Simulation summary

We ran DD-RSH-CAM on Bi_Ga in cubic GaSb and found that its Bi–Sb nearest-neighbour bond length for charge +2 is 2.86 Å, its off-centre displacement of the Bi atom at charge +2 is 0.14 Å, its Bi–Sb nearest-neighbour bond length for charge +1 is 2.89 Å, its off-centre displacement of the Bi atom at charge +1 is 0.05 Å, its Bi–Sb nearest-neighbour bond length for charge 0 is 2.95 Å and its off-centre displacement of the Bi atom at charge 0 is 0.67 Å.